Simulation summary

Hf2Si (I4/mcm) by mBEEF -> atomic volume 18.1 Å3/atom